{"formula": "tetragonal LaY5Al4", "sg": "P4/mmm, No. 123", "xc": "r2SCAN meta-GGA", "nearest-neighbour bond length d(Y–Al) [Å]": 3.11, "shortest La–La bond length [Å]": 3.59}
{"formula": "orthorhombic LiMnCr2F8", "sg": "Cmm2, No. 35", "xc": "r²SCAN+U", "site-resolved magnetic moment (Mn) [μ_B]": -4.25}
{"formula": "Mg2Ni3Al", "sg": "R-3m", "xc": "r2SCAN meta-GGA", "Im ε_inter at ħω = 3 eV": 9.4, "Im ε_inter at ħω = 5 eV": 5.8}
{"formula": "monoclinic Cs5NpSe6", "sg": "C2/m, No. 12", "xc": "r²SCAN+rVV10", "DOS at E_F [per eV per atom]": 0.79}
{"formula": "MgGa6Sn2", "sg": "C2/m", "xc": "r2SCAN meta-GGA", "mass per unit volume [g/cm³]": 6.15}
{"formula": "tetragonal Ni8Cu", "sg": "I4/mmm, No. 139", "xc": "r2SCAN meta-GGA", "remark": "metallic, and in good metals electrons carry most of the heat", "Pugh ratio (K/G)": 2.23, "speed of longitudinal sound waves [km/s]": 6.05, "transverse wave speed c_T [km/s]": 3.20, "average speed of sound [km/s]": 3.58, "characteristic Debye temperature Θ [K]": 485, "minimum lattice thermal conductivity κ_min [W m⁻¹ K⁻¹]": 1.4}
{"formula": "monoclinic HgBi2", "sg": "C2/c, No. 15", "xc": "r²SCAN+rVV10", "free-carrier plasma energy without interband screening [eV]": 8.40, "smallest principal value of unscreened ħω_p [eV]": 8.07, "ħω of the lowest plasmon [eV]": 11.53, "plasmonic quality factor −ε_1/ε_2 at 633 nm": 2.5, "fraction of incident sunlight absorbed by an opaque specimen [%]": 14, "daylight transmittance of a 10 nm film [%]": 30}
{"formula": "hexagonal SrMgGa4", "sg": "P6/mmm, No. 191", "xc": "r2SCAN meta-GGA", "shortest Ga–Ga bond length [Å]": 2.56, "nearest-neighbour bond length d(Mg–Ga) [Å]": 2.99, "nearest-neighbour bond length d(Sr–Ga) [Å]": 3.36}
{"formula": "BaAu2ZnGa", "sg": "I-4m2", "xc": "r2SCAN meta-GGA", "Im ε_inter at ħω = 3 eV": 6.1, "Im ε_inter at ħω = 5 eV": 5.2}
{"formula": "HfV2Ga4", "sg": "I4/mmm", "xc": "r2SCAN meta-GGA", "maximum ρλ over the transport axes [×10⁻¹⁶ Ω m²]": 126}
{"formula": "triclinic Nb(PF6)F4", "sg": "P-1, No. 2", "xc": "r²SCAN+rVV10", "average volume of niobium atoms by Bader partitioning [Å^3]": 9.0, "average volume of phosphorus atoms by Bader partitioning [Å^3]": 2.2, "average volume of fluorine atoms by Bader partitioning [Å^3]": 14.0}
{"formula": "tetragonal IrOCl3", "sg": "P42/mnm, No. 136", "xc": "r²SCAN+rVV10", "occupation n_5d per Ir atom": 6.7, "centroid of the occupied Ir 5d PDOS (E_F = 0) [eV]": -4.32, "occupation n_2p per O atom": 4.7, "centroid of the occupied O 2p PDOS (E_F = 0) [eV]": -5.36, "occupation n_3p per Cl atom": 5.2, "centroid of the occupied Cl 3p PDOS (E_F = 0) [eV]": -2.45}
{"formula": "orthorhombic SrAcGa3", "sg": "Cmcm, No. 63", "xc": "r2SCAN meta-GGA", "unscreened plasma frequency [eV]": 2.55, "rms Fermi velocity ⟨v_F²⟩^(1/2) [×10⁵ m/s]": 3.59, "ρλ [×10⁻¹⁶ Ω m²]": 29.0, "minimum plasma frequency [eV]": 0.95, "ω_p,max [eV]": 3.14, "resistivity × MFP along the best axis [×10⁻¹⁶ Ω m²]": 19.2}
{"formula": "tetragonal PrCo2Ge2", "sg": "I4/mmm, No. 139", "xc": "r2SCAN meta-GGA", "ratio of absorption cross-section to particle volume for a small sphere suspended in water at wavelengths of 400 to 700 nm [μm²/μm³]": 16, "ratio of absorption cross-section to particle volume for a small sphere suspended in water at wavelengths of 700 to 1350 nm [μm²/μm³]": 7.8}
{"formula": "tetragonal YNiCuSn2", "sg": "I-4m2, No. 119", "xc": "r2SCAN meta-GGA", "position of the reflectivity dip [nm]": 610, "minimum reflectance of the dip [%]": 43}
{"formula": "monoclinic C15H14N2O3", "sg": "C2/c, No. 15", "xc": "r²SCAN+rVV10", "occupation n_2p per C atom": 2.7, "barycentre of the filled part of the C 2p band referenced to the valence band edge E_v [eV]": -4.68, "occupation n_1s per H atom": 0.7, "barycentre of the filled part of the H 1s band referenced to the valence band edge E_v [eV]": -5.00, "occupation n_2p per O atom": 4.6, "barycentre of the filled part of the O 2p band referenced to the valence band edge E_v [eV]": -3.57}